Simulation summary

compound  space group  functional  result
RhIrIn2  No. 225  r2SCAN  5p orbital population per In atom (occupied states) 2.0; mean energy of the filled indium 5p states measured from the Fermi level -4.60 eV
CrSn3Se6  No. 146  r2SCAN+rVV10  Cr 3d partial density of states at the Fermi level per eV per Cr atom 0.31; Sn 5s partial density of states at the Fermi level per eV per Sn atom 0.23; Sn 5p partial density of states at the Fermi level per eV per Sn atom 0.060; Se 4p partial density of states at the Fermi level per eV per Se atom 0.34
BaLaNiO4  No. 107  r2SCAN+U  optical reflectivity R at 450 nm 16 %; optical reflectivity R at 550 nm 12 %; optical reflectivity R at 633 nm 14 %; optical reflectivity R at 650 nm 15 %
Hf2V3Ru  No. 166  r2SCAN  mean Bader charge on hafnium atoms 1.18 e; mean Bader charge on vanadium atoms -0.02 e; mean Bader charge on ruthenium atoms -2.29 e
Mn3NbO8  No. 9  r2SCAN+U  m_e* 8.90 m₀
Mg3Pd2Au3  No. 47  r2SCAN  bulk modulus 117 GPa
NpB2O6  No. 5  r2SCAN+rVV10  6d orbital population per Np atom (occupied states) 1.6; centre of gravity of the occupied Np 6d states with respect to the top of the valence band -3.95 eV; 5f orbital population per Np atom (occupied states) 3.7; centre of gravity of the occupied Np 5f states with respect to the top of the valence band -1.87 eV; 2p orbital population per B atom (occupied states) 1.0; centre of gravity of the occupied B 2p states with respect to the top of the valence band -5.86 eV
Hf2InAl  No. 123  r2SCAN  Hf 5d partial density of states at the Fermi level per eV per Hf atom 1.01; In 5s partial density of states at the Fermi level per eV per In atom 0.017; In 5p partial density of states at the Fermi level per eV per In atom 0.26; Al 3p partial density of states at the Fermi level per eV per Al atom 0.19
Sc2MgTiC  No. 123  r2SCAN  V_zz at the Sc nucleus -8.06 ×10²¹ V/m²; EFG asymmetry (Sc) 0.10; absolute value of the nuclear quadrupole coupling constant of scandium 42.9 MHz; highest ν_NQR(Sc) 9.18 MHz; V_zz at the Mg nucleus 0.45 ×10²¹ V/m²; EFG asymmetry (Mg) 0.34
C2H9BKN  P21/c  r2SCAN+rVV10  C–H nearest-neighbor distance 1.09 Å; B–H nearest-neighbor distance 1.24 Å; C–N nearest-neighbor distance 1.45 Å; K–H nearest-neighbor distance 2.67 Å
Fe4NiRh  No. 12  r2SCAN  3d orbital population per Fe atom (occupied states) 6.6; mean energy of the filled iron 3d states measured from the Fermi level -3.17 eV; 3d orbital population per Ni atom (occupied states) 8.8; mean energy of the filled nickel 3d states measured from the Fermi level -2.71 eV; 4d orbital population per Rh atom (occupied states) 8.4; mean energy of the filled rhodium 4d states measured from the Fermi level -3.30 eV
PdVSe5  No. 63  HSE06  calculated band gap E_g 0.0 eV